Simulation summary

lithium cadmium indium telluride (LiCd2InTe4) [I-42m] / r²SCAN / lowest ω_opt(Γ) (< 0 if imaginary): 41.47 cm⁻¹
C1 Cl1 Sb1 [I4mm] / MACE-MPA-0+D3(BJ) (machine-learned potential) / lowest ω_opt(Γ) (< 0 if imaginary): 30.80 cm⁻¹
TaCoGa2 [Cmcm] / HSE / lowest ω_opt(Γ) (< 0 if imaginary): 98.56 cm⁻¹
palladium nickel silicide (PdNi2Si2) [I4/mmm] / SevenNet-0 (machine-learned potential) / lowest ω_opt(Γ) (< 0 if imaginary): 38.26 cm⁻¹
Fe-Co-Pd compound FeCoPd [Pnma] / PET-OMat-S (machine-learned potential) / lowest ω_opt(Γ) (< 0 if imaginary): 103.3 cm⁻¹
strontium platinum tin germanide (SrPt2SnGe) [P4/nmm] / PET-OMAD-S (machine-learned potential) / lowest ω_opt(Γ) (< 0 if imaginary): -37.46 cm⁻¹
bismuth hafnium nitride (BiHf5N4) [C2/m] / PET-OMat-S (machine-learned potential) / lowest ω_opt(Γ) (< 0 if imaginary): -37.28 cm⁻¹
Ba3Al2Ge2 [Immm] / r²SCAN / lowest ω_opt(Γ) (< 0 if imaginary): 51.53 cm⁻¹
vanadium molybdenum germanide (V2MoGe6) [C222] / HSE / lowest ω_opt(Γ) (< 0 if imaginary): 119.0 cm⁻¹
zirconium nickel germanide (Zr4Ni7Ge6) [Im-3m] / PET-OMat-S (machine-learned potential) / lowest ω_opt(Γ) (< 0 if imaginary): 50.42 cm⁻¹
Hg-Pt-Ga compound Hg2Pt2Ga [P4/mbm] / PET-OMat-S (machine-learned potential) / lowest ω_opt(Γ) (< 0 if imaginary): 16.09 cm⁻¹
MnCoNi2 [C2/m] / PET-OMat-S (machine-learned potential) / lowest ω_opt(Γ) (< 0 if imaginary): 117.2 cm⁻¹
magnesium mercury zinc telluride (Mg2HgZnTe4) [Cm] / PET-OMAD-S (machine-learned potential) / lowest ω_opt(Γ) (< 0 if imaginary): 20.58 cm⁻¹
TiNi2Al [P4/mmm] / PET-OMat-S (machine-learned potential) / lowest ω_opt(Γ) (< 0 if imaginary): 142.3 cm⁻¹
As1 Ge1 Ni5 [P4/mmm] / PET-OMat-S (machine-learned potential) / lowest ω_opt(Γ) (< 0 if imaginary): 140.5 cm⁻¹
Ge1 Si1 [P-6m2], (10-10) plane strained biaxially by +1.5%, remaining dimensions unchanged / r²SCAN / lowest ω_opt(Γ) (< 0 if imaginary): 66.75 cm⁻¹
ScBiSe3 [P21/m] / HSE / lowest ω_opt(Γ) (< 0 if imaginary): 37.15 cm⁻¹
Nb-Mo-Pt compound Nb5MoPt4 [P4/mmm] / SevenNet-l3i5 (machine-learned potential) / lowest ω_opt(Γ) (< 0 if imaginary): 46.00 cm⁻¹
Zr-Cu-Al compound Zr2CuAl [P4/mmm] / SevenNet-l3i5 (machine-learned potential) / lowest ω_opt(Γ) (< 0 if imaginary): 111.6 cm⁻¹
Ta-Re compound Ta5Re3 [P4/mmm] / PET-OMat-S (machine-learned potential) / lowest ω_opt(Γ) (< 0 if imaginary): 68.03 cm⁻¹
potassium calcium mercury antimonide (KCaHgSb) [P-43m] / PET-OMat-S+D3(BJ) (machine-learned potential) / lowest ω_opt(Γ) (< 0 if imaginary): 31.23 cm⁻¹
Pt7Co [Fm-3m] / PET-OMat-S (machine-learned potential) / lowest ω_opt(Γ) (< 0 if imaginary): 60.40 cm⁻¹
Sr2OPo [P4/nmm] / GGA-PBEsol / lowest ω_opt(Γ) (< 0 if imaginary): 35.82 cm⁻¹ / mean electronic dielectric constant ε_∞: 6.163 / orientationally averaged refractive index in the long-wavelength limit: 2.483
Ge1 N1 Sr2 Zn1 [P2_1/m] / r²SCAN / lowest ω_opt(Γ) (< 0 if imaginary): 57.41 cm⁻¹